Zn6Ir3Mg2, (100)-oriented slab, about 9 Å thick (on the ordered crystal's own axes), with Ca for the outermost Mg | DFT-LDA | work function Φ: 2.53 eV
SnNi2Sb [P-6m2] | DFT (PBEsol) | C13: 95.99 GPa | C33: 204.0 GPa | C44: 85.01 GPa | Poisson's ratio ν_H in the Hill approximation: 0.306 | polycrystalline longitudinal sound velocity: 4.867 km s⁻¹ | S-wave velocity of the polycrystalline material: 2.571 km s⁻¹
SnGaMg14 [Amm2], V_Mg (q = 0) (site 7 of 7), 32-atom cell | r2SCAN meta-GGA | density of states within about 0.4 eV of the Fermi energy: 0.358 states/eV per atom
AlGa5As3Sb3 [Cm], V_Ga (q = 0) (site 4 of 5), 36-atom cell | OFR2 | calculated widest band gap in the vicinity of the Fermi level: 0.388 eV | calculated E_LUMO − E_HOMO: 0.000 eV
Ca2Cs2AsSb [P4mm] | DFT (PBEsol) | G_Hill: 10.38 GPa | Hill-averaged Young's modulus: 26.47 GPa | C11: 41.00 GPa | C12: 6.41 GPa | C13: 12.93 GPa | C33: 30.34 GPa
HfTi2SiO8 [Cmm2], (010) surface, 9.7 Å film | HISS+SOC | CBM depth below vacuum: 5.15 eV
InZnScMg (110) [F-43m], 7.2 Å film | DFT (PBEsol) | work function Φ: 4.12 eV
ordered ZrSe1.5Te0.5 [C2/m] | r2SCAN+D3(BJ) | average volume per atom: 27.1 Å³ per atom
Ga2Cu3Y [P63/mmc] | DFT-LDA (remark: doubtful: it includes the strain energy of another functional's geometry) | heat of formation: -0.33 eV atom⁻¹
Zn3HgCd2S6 [P3m1], Hg_Zn (q = 0) (site 2 of 3), 36-atom cell | HSE06 hybrid DFT | calculated widest band gap in the vicinity of the Fermi level: 1.764 eV | calculated E_LUMO − E_HOMO: 1.764 eV
ordered InSe0.5S0.5 [P3m1], Te_Se (site 2 of 3), 1 in 9 | r2SCAN+D3(BJ) | energy of substitution: 0.60 eV
PbSnMo6 [Pm-3] | TM (remark: doubtful: it includes the strain energy of another functional's geometry) | alloy formation enthalpy from the Pm-3n parent compounds Mo3Sn and Mo3Pb: 1.542 meV/atom